{"formula": "zinc indium sulfide (ZnIn₂S₄)", "case": "2D sheet, +3% uniaxial strain along the shortest lattice vector", "xc": "PET-OMat-S (machine-learned potential)", "E(ε) − E(0) [meV atom⁻¹]": 3.899, "in-plane uniaxial stress (+ tensile, − compressive) [N/m]": 2.307}
{"formula": "Pt5Ni3Ge2Si6", "sg": "Pm", "case": "+1.2% uniaxial strain along [100]", "xc": "PBE", "mean atomic volume [A^3/atom]": 14.6}